orthorhombic B5N2P3 (space group Imm2), (010) facet, film 7.4 angstroms in thickness | DFT-LDA (remark: doubtful: it includes the strain energy of another functional's geometry) | E_surf: 2.16 J/m²
trigonal AlI3P3Pt4Tl (space group P3m1) | r2SCAN meta-GGA | computed bandgap: 0.00 eV
delafossite AgInO2 (space group R-3m), neutral Ag vacancy, 28-atom cell | DFT (PBE) | average outward relaxation of the first-neighbor shell around the defect: 0.041 Å | maximum change in position of a host atom: 0.054 Å
tetragonal CaCuF4 (space group I4/mcm), neutral hydrogen in an interstitial position, 24 atoms per supercell, pure elements as reference | DFT (PBE) | E_f: -0.01 eV
trigonal BrPZn2 (space group P3m1), freestanding sheet, 3 monolayers | PBE+D3(BJ) (remark: doubtful) | work function Φ: 4.02 eV
cubic ordered Mg0.75Zn0.25S (space group Pm-3m), neutral zinc self-interstitial, 32-site supercell | DFT (PBE) | maximum change in position of a host atom: 1.088 Å
L1₂-ordered AgPt3 | PET-OMAD-S (machine-learned potential) | incompressibility: 219 GPa
rhombohedral Si (space group R-3m), neutral copper in an interstitial position, 32-atom supercell at -2% equibiaxial strain parallel to (111), pure elements as reservoirs | PW91 (remark: doubtful: it includes the strain energy of another functional's geometry) | E_f: 1.70 eV
GeBiSbTe4 (space group R3m) | PET-OMAD-S (machine-learned potential) (remark: doubtful: it includes the strain energy of another functional's geometry) | E_f: -0.15 eV per atom
ordered Hf0.5Zr0.5NCl, neutral vacancy on the hafnium sublattice in a sheet, 24-site supercell | DFT-LDA (remark: doubtful) | valence band maximum below the vacuum level: 6.77 eV
orthorhombic Co2NiPd (space group Pmmm), (110) facet, film 8.3 angstroms in thickness | r2SCAN meta-GGA | electronic DOS in a window of about ±0.2 eV centered on the Fermi energy: 0.853 states/eV per atom | spin polarisation near the Fermi level: -72.77 % | largest on-site spin moment: 2.044 μB
beta-Y2Si2O7 (space group C2/m), (110) surface, 16.1 Å film | HSE03 | valence band maximum below the vacuum level: 7.28 eV
PtSn4 (space group Ccce), (001) surface, 9.6 Å film | r2SCAN meta-GGA (remark: doubtful) | electronic DOS in a window of about ±0.2 eV centered on the Fermi energy: 0.480 states/eV per atom
monoclinic GePbSn2 (space group C2) | PET-OMat-S (machine-learned potential) | atomic volume: 35.0 A^3/atom
orthorhombic NbSi4Ti3 (space group Pmmm), titanium-site hafnium (site 1 of 3), +1% biaxial strain in the (001) plane (indexed on the ordered cell), 16.7% Hf doping | PW91 | electronic DOS in a window of about ±0.4 eV centered on the Fermi energy: 0.588 states/eV per atom
monoclinic C2Hf5N3 (space group C2/m), nitrogen-site selenium (site 2 of 2), on 1 of 9 sublattice sites | SevenNet-0 (machine-learned potential) | energy of substitution: 3.18 eV
scheelite O4SrW (space group I4_1/a), (001) facet, film 11.8 angstroms in thickness | DFT (PBEsol) | CBM depth below vacuum: 2.94 eV
rhombohedral AlInS3 (space group R3c), (11-20) facet, film 9.5 angstroms in thickness | DFT (PBEsol) (remark: doubtful: it includes the strain energy of another functional's geometry) | E_surf: 0.54 J/m²
RuCo2PtAl4 (space group Cmmm), neutral Al-on-Pt antisite, under -1.5% of biaxial strain in the (001) plane ({100} on the underlying tetragonal axes), 32-atom cell, from the pure elements | MACE-MPA-0 (machine-learned potential) | E_f: 1.66 eV
trigonal Al3CoNiRu (space group P3m1) | DFT (PBEsol) | electronic DOS in a window of about ±0.4 eV centered on the Fermi energy: 0.415 states/eV per atom
tetragonal FeMnNi2 (space group P4mm) | PET-OMat-S (machine-learned potential) | stiffness matrix element C44: 117.0 GPa | Poisson's ratio (Hill): 0.256 | longitudinal acoustic velocity (polycrystalline average): 5.244 km/s | isotropic aggregate VS: 3.003 km/s | Debye temperature (elastic): 445.5 K
MoSTe (space group P-3m1), sheet, 1 layer | PET-OMat-S+D3(BJ) (machine-learned potential) | E_f: -0.48 eV per atom
cubic CsKSe (space group F-43m), (110) facet, film 14.2 angstroms in thickness | WC (remark: doubtful: it includes the strain energy of another functional's geometry) | E_surf: 0.19 J/m²
trigonal Al2As2GaP (space group P3m1), (11-20) facet, film 5.9 angstroms in thickness | r2SCAN+D3(BJ) (remark: doubtful: it includes the strain energy of another functional's geometry) | E_surf: 1.05 J/m²
rock-salt SbSc (space group Fm-3m), (001) facet, film 14.7 angstroms in thickness | DFT (PBE) | electronic DOS in a window of about ±0.2 eV centered on the Fermi energy: 0.179 states/eV per atom
orthorhombic Hf2N3Ti (space group Immm) | DFT (PBEsol) | electronic DOS in a window of about ±0.2 eV centered on the Fermi energy: 0.370 states/eV per atom
D019 MoCo3 (space group P63/mmc), (10-10) surface, 4.4 Å film | r2SCAN+rVV10 (remark: doubtful) | work function Φ: 4.71 eV
monoclinic Sb3ScSe4Te2 (space group Cm), neutral vacancy on the antimony sublattice (site 2 of 3), 30-site supercell | r2SCAN+D3(BJ) | average outward relaxation of the first-neighbor shell around the defect: -0.073 Å | maximum change in position of a host atom: 0.192 Å
orthorhombic CSiTi2 (space group Pmc2_1), (010) facet, film 4.7 angstroms in thickness | r2SCAN meta-GGA | electronic DOS in a window of about ±0.2 eV centered on the Fermi energy: 0.838 states/eV per atom
WTe2 (space group Pmn21) | DFT-LDA (remark: doubtful: it includes the strain energy of another functional's geometry) | E_f: -0.12 eV per atom; vs lab value: formation enthalpy -38 kJ/mol (single crystal, 298.15 K, fluorine combustion calorimetry)
monoclinic AlN3ScY (space group Cc) | DFT (PBEsol) | electron band mass: 0.88 m₀
orthorhombic ordered Hf0.5Ti0.5GeSi (space group F222), (110) facet, film 6.4 angstroms in thickness | DFT (PBEsol) | E_surf: 1.81 J/m²